{"formula": "interstitial O near the interface of HfO2/SiO2 on Si(110)", "case": "1.1 Å into the amorphous HfO2 from interface 3, the second interface of SiO2 with HfO2, bonded to 3 Hf + 1 O at charge 0, bonded to 2 Hf at charge -2", "xc": "TASK", "remark": "one site in one model; one charge is only metastable; its depth differs with its charge; the same calculation in HSE06 missed its lab check", "thermodynamic charge-state transition energy (0/-2) from the top of the silicon valence band [eV]": -1.01, "thermodynamic charge-state transition energy (-1/-2) from the top of the silicon valence band [eV]": -0.95}
{"formula": "P on Si's site near the interface of SiO2 on Si(001) (model 3)", "case": "0.3 Å into the Si from interface 1", "xc": "DFT-HSE06", "remark": "one site in one model; this method missed its lab check", "thermodynamic charge-state transition energy (+1/0) from the top of the silicon valence band [eV]": 1.08}
{"formula": "oxygen vacancy with added hydrogen near the interface between Si₄O₅N₂ and (001) silicon", "case": "distance from interface 2 into the Si: 0.6 Å", "xc": "HISS", "remark": "one site in one model; the same calculation in HSE06 missed its lab check", "thermodynamic charge-state transition energy (0/-1) from the top of the silicon valence band [eV]": 1.36}
{"formula": "interstitial H near the Si₃N₄/Si(111) interface", "case": "host a-Si₃N₄, depth from interface 1: 0.6 Å, bonded neighbors: 1 N at q = +1, 1 Si at q = -1", "xc": "TASK", "remark": "one site in one model; one charge is only metastable; its rebonding leaves an atom further out short of a bond; the same calculation in HSE06 missed its lab check", "thermodynamic charge-state transition energy (+1/0) from the top of the silicon valence band [eV]": 1.15}